Calculated properties

decomposition HF* → F* + H* on the Si-terminated RhSi(011) slab (MnP prototype, axes b < a < c) / RPBE//rev-vdW-DF2 / activation barrier relative to the adsorbed reactant 0.26 eV / energy of the activated complex relative to the reactant in the gas phase 0.15 eV
bare Co(0001), reaction Hf(NMe2)4 → Hf(NMe2)3* + NMe2* (Hf(NMe2)4 = tetrakis(dimethylamido)hafnium) at a full inhibitor layer of (dimethylamino)trimethylsilane (bound by SiMe3(NMe2) → SiC5H14N* + ½ H2; 2.0 per nm²), less one molecule per cell,, 1.47 nm² cell / rev-vdW-DF2//r2SCAN+rVV10 (remark: not checked against measurements; an unconfirmed saddle; the inhibitors move aside, over an unknown barrier) / apparent barrier (transition state vs. separated reactants) -1.17 eV
(Mg, Hf)-codoped w-GaN with Mg on 25% and Hf on 25% of cation sites, stress-free, one quasi-random Ga24Mg12Hf12N48 cell / HSE06 hybrid DFT (remark: this method missed its lab check) / theoretical bandgap energy (counting any defect levels) 2.86 eV
gas-phase reaction VH4 → VH3 + H / a collision-limit estimate on ωB97M(2)//PBE0-D3(BJ) (remark: not checked against measurements) / log10 of the upper limit to the high-pressure-limit rate constant (s⁻¹) at 200 °C -2.6 / log10 of the upper limit to the high-pressure-limit rate constant (s⁻¹) at 300 °C 0.7 / log10 of the upper limit to the high-pressure-limit rate constant (s⁻¹) at 400 °C 3.0
OsO<sub>4</sub> + SiH<sub>4</sub> → OsO<sub>2</sub>(SiH<sub>3</sub>O)(OH) (addition, gas phase) / transition-state theory with Eckart tunneling on ωB97M-V//ωB97X-D3(BJ) (remark: not checked against measurements; may be far slower at low pressure) / decadic logarithm of the fraction of reactive collisions in the infinite-pressure limit at 100 °C -13.5 / decadic logarithm of the fraction of reactive collisions in the infinite-pressure limit at 200 °C -11.3 / decadic logarithm of the fraction of reactive collisions in the infinite-pressure limit at 300 °C -9.9 / decadic logarithm of the fraction of reactive collisions in the infinite-pressure limit at 400 °C -8.8
amorphous Si3N4 with 4.3 NH2 and 4.3 NH per nm², reaction N-H* + RuCpEt(CO)2 → N-RuEt(CO)2* + CpH (RuCpEt(CO)2 = dicarbonyl(cyclopentadienyl)(ethyl)ruthenium) at a full inhibitor layer of acetylacetone (enol) (bound by Hacac + NH2* → C5H7O2* + NH3; 3.4 per nm²), less one molecule per cell,, 1.16 nm² cell / rev-vdW-DF2//r2SCAN+rVV10 (remark: not checked against measurements; its edge-sharing tetrahedra may be unusually reactive; one patch of a glass that a learned potential made; the separated products may be too high; the slab has a lower form) / ΔE<sub>rxn</sub> (separated reactants → separated products) 1.89 eV
gaseous BCl2(NEtMe), name: dichloro(ethylmethylamino)borane / ωB97M-V//ωB97X-D3(BJ) / VIE 9.43 eV
gas-phase dissociation MoO(OMe)2⁻ → MoO(OMe)⁻ + OCH3 / ωB97M-V//ωB97X-D3(BJ) (remark: not checked against measurements) / 0 K dissociation energy 3.89 eV
tetragonal SrTiO3 (I4/mcm), vacancy of O next to a vacancy of Sr, charge +1, spin 1/2, on the O site with 4 Sr and 2 Ti at a mean 2.49 Å, about C1 symmetry, nucleus: O with 2 Ti at 1.87 to 1.94 Å and 3 Sr at 2.77 to 2.84 Å, 2.68 Å from the atom with the most spin / PBEsol on HSE06 geometries (remark: this charge is never the stable one; some of the distortion may be the host's own) / isotropic hyperfine parameter a for ¹⁷O -1.90 MHz / anisotropic ¹⁷O hyperfine coupling constant b (A∥ = a + 2b) -4.71 MHz / eQV_zz/h at the ¹⁷O nucleus -0.74 MHz / integrated spin magnetization in the atom's Voronoi volume 0.028 electrons
O vacancy near the amorphous Al<sub>2</sub>O<sub>3</sub>/amorphous InGaZn<sub>4</sub>O<sub>7</sub> interface, 2.6 Å into the amorphous InGaZn4O7 from interface 2, total charge 0, reaction: the O vacancy + H2 → 2 H on its cations / HSE06 hybrid DFT (remark: one path at one site in one model; the start differs between HSE06 and r2SCAN; not checked against measurements) / initial-state energy on the reaction path, measured from the bare neutral site and isolated H<sub>2</sub> 0.70 eV
gaseous Nb(NMe2)3, name: tris(dimethylamido)niobium / ωB97M-V//ωB97X-D3(BJ) (remark: a ground state's spin is unsure) / Nb 4d character of the excess-electron orbital in the relaxed anion 95 % / root-mean-square radius of the excess electron's orbital at the optimized anion geometry 1.4 Å
the gas-phase dissociative ionization e⁻ + P(OH)3 → P(OH)2 + OH⁺ + 2 e⁻ / CCSD(T)//ωB97X-D3(BJ) (remark: not checked against measurements) / thermodynamic threshold energy at 0 K 17.44 eV